1. rutile-structured TiO2 with O-site co-substitution of 1 N and 1 F per 8-f.u. supercell, lowest arrangement found, stress-free, space group Cm: DFT-PBEsol (remark: not checked against measurements) lowest zone-center optical phonon (24-atom cell, no LO-TO splitting) 52 cm-1, highest zone-center optical phonon (24-atom cell, no LO-TO splitting) 839 cm-1
2. the (102) twin boundary in C54 TiSi2, with a the shortest axis and c the longest: DFT-PBEsol (remark: not checked against measurements; the work of separation may be too high; may not be converged) work of separation 3.44 J/m²